Simulation summary

Crystal; Space group; Method; Result
tetragonal VNbB; #139; r2SCAN meta-GGA; "states at the Fermi level per eV per atom of its element (Nb 4d) 0.48; states at the Fermi level per eV per atom of its element (V 3d) 0.63; states at the Fermi level per eV per atom of its element (B 2p) 0.13"
monoclinic Ni2Ba2Sb2N; #12; r2SCAN meta-GGA; "states at the Fermi level per eV per atom of its element (Ba 5d) 0.24; states at the Fermi level per eV per atom of its element (Ni 3d) 0.73; states at the Fermi level per eV per atom of its element (Sb 5s) 0.027; states at the Fermi level per eV per atom of its element (Sb 5p) 0.46; states at the Fermi level per eV per atom of its element (N 2p) 0.63"
orthorhombic Bi4In2Ca3; #58; r2SCAN+rVV10; "states at the Fermi level per eV per atom of its element (Ca 3d) 0.008; states at the Fermi level per eV per atom of its element (In 5s) 0.015; states at the Fermi level per eV per atom of its element (In 5p) 0.009; states at the Fermi level per eV per atom of its element (Bi 6s) 0.002; states at the Fermi level per eV per atom of its element (Bi 6p) 0.038"
monoclinic Au4Ni2La3; #12; r2SCAN meta-GGA; "states at the Fermi level per eV per atom of its element (La 5d) 1.01; states at the Fermi level per eV per atom of its element (La 4f) 0.10; states at the Fermi level per eV per atom of its element (Ni 3d) 0.55; states at the Fermi level per eV per atom of its element (Au 5d) 0.069"
monoclinic Ga4Pd2Ca3; #12; r2SCAN meta-GGA; "states at the Fermi level per eV per atom of its element (Ca 3d) 0.34; states at the Fermi level per eV per atom of its element (Pd 4d) 0.21; states at the Fermi level per eV per atom of its element (Ga 4s) 0.045; states at the Fermi level per eV per atom of its element (Ga 4p) 0.57"
hexagonal GaCuHf; #186; r2SCAN meta-GGA; "states at the Fermi level per eV per atom of its element (Hf 5d) 0.36; states at the Fermi level per eV per atom of its element (Cu 3d) 0.075; states at the Fermi level per eV per atom of its element (Ga 4s) 0.002; states at the Fermi level per eV per atom of its element (Ga 4p) 0.11"
orthorhombic Sn7Pd2Ba3; #65; r2SCAN meta-GGA; "states at the Fermi level per eV per atom of its element (Ba 5d) 0.48; states at the Fermi level per eV per atom of its element (Pd 4d) 0.27; states at the Fermi level per eV per atom of its element (Sn 5s) 0.067; states at the Fermi level per eV per atom of its element (Sn 5p) 0.55"
tetragonal PtFeSc2; #123; r2SCAN meta-GGA; "states at the Fermi level per eV per atom of its element (Sc 3d) 0.56; states at the Fermi level per eV per atom of its element (Fe 3d) 1.76; states at the Fermi level per eV per atom of its element (Pt 5d) 0.18"